Simulation summary

tetragonal CaGa2Zn2 in I4/mmm by r2SCAN → ρ × λ (worst axis) 13.3 ×10⁻¹⁶ Ω m²
orthorhombic Ge4La3Ni2Pt2 in Immm by r2SCAN → ρ × λ (worst axis) 29.8 ×10⁻¹⁶ Ω m²
orthorhombic AgF5Pd in Immm by r2SCAN → ρ × λ (worst axis) 123 ×10⁻¹⁶ Ω m², spin polarization P of the electric current -35 %
tetragonal CrV8 in I4/mmm by r2SCAN → ρ × λ (worst axis) 10.5 ×10⁻¹⁶ Ω m²
orthorhombic AlFe2Zr2 in Cmmm by r2SCAN → ρ × λ (worst axis) 28.3 ×10⁻¹⁶ Ω m², spin polarization P of the electric current 26 %
PtAg2Au9 in P4/mmm by r2SCAN → ρ × λ (worst axis) 13.4 ×10⁻¹⁶ Ω m²
CrNi14Pt in P4/mmm by r2SCAN → ρ × λ (worst axis) 8.73 ×10⁻¹⁶ Ω m², spin polarization P of the electric current 25 %
monoclinic CuMnNiTe3 in P21/m by r2SCAN+rVV10 → ρ × λ (worst axis) 59.3 ×10⁻¹⁶ Ω m², spin polarization P of the electric current 20 %
tetragonal BaGaPt2Zn in I-4m2 by r2SCAN → ρ × λ (worst axis) 18.0 ×10⁻¹⁶ Ω m²
orthorhombic Cu3Ga in Imm2 by r2SCAN → ρ × λ (worst axis) 9.94 ×10⁻¹⁶ Ω m²
Ca8PdPt5 in I-4 by r2SCAN → ρ × λ (worst axis) 29.4 ×10⁻¹⁶ Ω m²
trigonal In2IrPd3Y2 in P3m1 by r2SCAN → ρ × λ (worst axis) 20.2 ×10⁻¹⁶ Ω m²
HfZr4Fe5 in P4/mmm by r2SCAN → ρ × λ (worst axis) 28.6 ×10⁻¹⁶ Ω m²
triclinic Mg2Pd5Pt4 in P-1 by r2SCAN → ρ × λ (worst axis) 18.5 ×10⁻¹⁶ Ω m²
tetragonal Au3La2MgSn4 in P-4m2 by r2SCAN → ρ × λ (worst axis) 93.5 ×10⁻¹⁶ Ω m²
rhombohedral As3GeSc8Te4 in R-3m by r2SCAN → ρ × λ (worst axis) 37.1 ×10⁻¹⁶ Ω m²
Ca2MgAu3Al4 in P-4m2 by r2SCAN → ρ × λ (worst axis) 15.9 ×10⁻¹⁶ Ω m²
CaRhGaGe2 in I-4m2 by r2SCAN → ρ × λ (worst axis) 30.3 ×10⁻¹⁶ Ω m²
tetragonal Ge3MgSr2Zn4 in P-4m2 by r2SCAN → ρ × λ (worst axis) 129 ×10⁻¹⁶ Ω m²
monoclinic Bi2Cu3O8 in P21/c by r2SCAN+U → ρ × λ (worst axis) 74.6 ×10⁻¹⁶ Ω m²
orthorhombic Ba2CuPdSn4 in Amm2 by r2SCAN → ρ × λ (worst axis) 39.3 ×10⁻¹⁶ Ω m²
PtGeTe4 in C2/m by r2SCAN+rVV10 → ρ × λ (worst axis) 31.1 ×10⁻¹⁶ Ω m²
monoclinic BNi8Si2 in C2/m by r2SCAN → ρ × λ (worst axis) 19.3 ×10⁻¹⁶ Ω m²
tetragonal Ga2Pd5Zr in I4/mmm by r2SCAN → ρ × λ (worst axis) 29.5 ×10⁻¹⁶ Ω m²